Calculated properties

Q: What does r2SCAN+rVV10 on rescaled r2SCAN geometries give for chlorine trapped by the aluminum vacancy in AlIr (Pm-3m, cubic) (Cl coordinated by 8 Ir and 6 Al, vacancy formation energy included, Cl referenced to Cl₂ gas and removed Al to elemental Al) (remark: not checked against measurements; the real crystal is probably full of vacancies, unlike this ideal one)?
A: The solution energy E_sol excluding zero-point energy is 5.76 eV and the dissolution energy with r2SCAN zero-point correction is 5.78 eV.

Task: estimate the DFT-PBEsol result for the 180° domain wall on (010) in polar orthorhombic (Pca21) ZrO₂ (with the tetragonal pattern reversed and the polar layers in register, which is locally Pbca, strained across the polar axis by 0% along a and -1.5% along b) (remark: not checked against measurements; the top may be too high, as the path runs back on itself; a lower form on the path isn't counted).
Answer: coherent wall-motion barrier per step with O passing through the cation plane 161.7 mJ/m²

Q: What does DFT-HSE06 give for WAl4 (Cm) (r2SCAN structure, axes c < a < b)?
A: The ρ×λ figure of merit (constant mean free path, from the isotropic average of the conductivity tensor) is 36.0 ×10⁻¹⁶ Ω m².

Q: What does r2SCAN+rVV10 give for O-deficient orthorhombic Pca2_1 ZrO₂ with uncompensated vacancies on 3.12% of the O sites ((111) film, biaxial misfit strain -2%, Zr₃₂O₆₂ computational cell) (remark: not checked against measurements)?
A: The calculated band gap (counting any defect levels) is 1.67 eV.

Q: What does PBEsol + dilute-defect thermodynamics give for Al₃Ni₅ (Cmmm, orthorhombic) (Al-rich by 0.2 at.%, lattice parameter a smaller than b) (remark: the same calculation in r2SCAN missed its lab check on diffusion in compounds)?
A: The apparent activation energy for diffusion parallel to c by the Al vacancy mechanism at 300 °C, formation and migration energies combined is 3.15 eV, the apparent activation energy for diffusion parallel to c by the Ni vacancy mechanism at 300 °C, formation and migration energies combined is 2.76 eV, the total effective activation energy Q_c for diffusion parallel to the c axis by the Al antisite/vacancy defect pair at 300 °C, sum of formation and migration terms is 2.70 eV and the effective diffusion activation energy, interstitial Ni, c direction, 300 °C, including formation and migration contributions is 4.31 eV.

Q: What does HSE06 ΔSCF on r2SCAN+rVV10 geometries give for a C atom (in a molecule with no bond to the surface; bonded to 2 O and C) of intact adsorbed acetic acid on amorphous SiO₂ surface at a coverage of 4.1 OH per nm² (adsorbed at a surface density of 0.69 × 10¹⁴ per cm²) (remark: its lab check passed, but had no case like this; one small patch, and a learned potential made the glass; the surface is metastable, as it has a lower form)?
A: The carbon 1s ionisation energy referred to the adsorbate-free surface's vacuum level after calibration against a single measured line is 295.57 eV.

Task: estimate the rev-vdW-DF2 result for H loss from SiH₃CH₃* to give SiH₂CH₃* and H* on the Si-terminated (210) facet of TiSi (axis convention b < c < a) (remark: this method missed its lab check).
Answer: barrier height from the adsorbed reactant to the transition state 0.26 eV and E_a,app (from the gas-phase reactant) -0.91 eV

Q: What does DFT-r2SCAN give for an In atom (bonded to 5 O at 2.10 to 2.26 Å) in amorphous InGaZnO4 of low density (4.75 g/cm³) (defect-free, quenched sample 1) (remark: such values missed their lab check, which had only other elements; a learned potential made the glass)?
A: The C_Q(¹¹⁵In) is 248 MHz and the EFG asymmetry parameter η is 0.29.